First-principles data

r²SCAN predicts that a neutral O vacancy in KCuO2 in Cmcm has a total magnetic moment difference (cell with one vacancy minus perfect cell) of 0.00 μ_B.
r²SCAN+rVV10 gives the (10-11) facet of Rb6SBr4 in #167 a γ_surf of 0.22 J/m^2.
r²SCAN predicts that hexagonal perovskite Ba3MgRu2O9 has a cell volume per atom of 13.6 Å³ per atom.
the study of a defect (r²SCAN, against HSE06's band edges) predicts that an interstitial Se atom in Ba3Sc4O9 in #166 has a defect formation energy at mid-gap under the most favorable growth conditions of 4.97 eV.
r²SCAN gives Ca2PF in #59 a formation enthalpy of -2.41 eV per atom.
the study of doping limits (r²SCAN, against HSE06's band edges) gives CuAlTeSe in #9 an n-type Fermi-level limit below EC of 1.19 eV, a p-type Fermi level limit above Ev of -0.12 eV and a higher of the two doping limits, each measured into the gap from its band edge of 1.19 eV.
r²SCAN predicts that Sc7In3N2 in I4/mmm has an incompressibility of 93 GPa.
the study of doping limits (r²SCAN, against HSE06's band edges) gives MgAs2 in #98 an n-type Fermi-level limit below EC of -0.28 eV, a p-type Fermi level limit above Ev of 0.13 eV and a lesser of the p-type doping limit above EV and the n-type doping limit below EC of -0.28 eV.
r²SCAN+rVV10 gives the (210) surface of ZrCuSn in Pnma a vacuum work function of 4.07 eV.
HSE06 gives CaTa2O4 in #57 a magnetic moment of 0.00 μB per atom.
r²SCAN predicts that magnesium indium oxide in #91 has a crystal density of 6.04 g/cc, a formation energy ΔEcp relative to the most competing phases of 27 meV atom⁻¹ and an atomization energy per atom of 4.69 eV per atom.
PBEsol predicts that the (11-20) facet of Ti3Ir3Al2 in #160 has a γ_surf of 2.21 J/m^2.
r²SCAN predicts that Ba7Mn6O19 in #12 has a maximum atomic magnetic moment μ_max of 2.40 μ_B, a volume magnetization μ0M of 0.00 T and a FM stabilisation energy against the most favourable competing order of -76 meV per magnetic atom.
r²SCAN gives the (110) facet of NaHf2N3 in #63 a γ_surf of 1.34 J/m^2.
r²SCAN+rVV10 predicts that CdBe4Te5 in #82 has a shear modulus of 34 GPa and a Young modulus of 84 GPa.
HSE06 predicts that Ca3Cu12FeSn16O48 in #8 (remark: the magnetic order is undecided) has a maximum atomic magnetic moment μ_max of 3.46 μ_B, a volume magnetization μ0M of 0.10 T and a FM stabilisation energy against the most favourable competing order of -1 meV per magnetic atom.